Calculated properties

Q: What does MACE-MPA-0 (machine-learned potential) give for YTi2Al4 (I4/mmm) (remark: without LO-TO splitting)?
A: The highest zone-center phonon frequency is 280 cm-1.

Task: estimate the DFT (PBEsol) result for Cu2HgGeTe2SSe (Cm) (remark: without LO-TO splitting).
Answer: highest zone-center phonon frequency 309 cm-1

Q: What does DFT (PBEsol) give for Ni2CuZn5 (I4/mmm) (remark: without LO-TO splitting)?
A: The highest zone-center phonon frequency is 264 cm-1.

Task: estimate the DFT (PBEsol) result for EuScZn4 (Pmmm) (remark: without LO-TO splitting).
Answer: highest zone-center phonon frequency 221 cm-1

Task: estimate the DFT (r2SCAN) result for Sr2CdH6 (Fm-3m) (remark: without LO-TO splitting).
Answer: highest zone-center phonon frequency 1314 cm-1

Q: What does rVV10 give for HfZrSe3Te (P3m1) (+1% biaxial strain in the (0001) plane) (remark: without LO-TO splitting)?
A: The highest zone-center phonon frequency is 232 cm-1.

Task: estimate the DFT (PBEsol) result for Mg3ZnSi2O8 (R-3m) (with the lattice vectors of Mg3ZnGe2O8) (remark: without LO-TO splitting).
Answer: highest zone-center phonon frequency 750 cm-1

Task: estimate the DFT (r2SCAN) result for MgCd2Se2Te (Cm) (remark: without LO-TO splitting).
Answer: highest zone-center phonon frequency 279 cm-1

Task: estimate the GAM result for Ti3SnC (Pm-3m) (remark: without LO-TO splitting).
Answer: highest zone-center phonon frequency 595 cm-1

Q: What does DFT (PBEsol) give for Ag2HgGeS2Te2 (C2) (remark: without LO-TO splitting)?
A: The highest zone-center phonon frequency is 346 cm-1.

Q: What does PET-OMAD-S (machine-learned potential) give for ZrHf3Al2C2 (P3m1) (remark: without LO-TO splitting)?
A: The highest zone-center phonon frequency is 596 cm-1.

Task: estimate the DFT (r2SCAN) result for W2VMo (Fm-3m) (with the lattice vectors of Nb2VMo) (remark: without LO-TO splitting).
Answer: highest zone-center phonon frequency 262 cm-1

Task: estimate the PET-OMAD-S (machine-learned potential) result for NbTi2Ru3 (P4/mmm) (with the lattice vectors of ZrTi2Ru3) (remark: without LO-TO splitting).
Answer: highest zone-center phonon frequency 320 cm-1

Task: estimate the SG4 result for BaCaAs2 (P-6m2) (-1% uniaxial strain along [1-100]) (remark: without LO-TO splitting).
Answer: highest zone-center phonon frequency 223 cm-1

Q: What does MACE-MPA-0 (machine-learned potential) give for CrCu2Pd (P4/mmm) (remark: without LO-TO splitting)?
A: The highest zone-center phonon frequency is 233 cm-1.

Q: What does DFT (r2SCAN) give for ordered Hg0.2Zn0.8S (I-4) (biaxial ε∥ = -0.8%, (001) plane) (remark: without LO-TO splitting)?
A: The highest zone-center phonon frequency is 329 cm-1.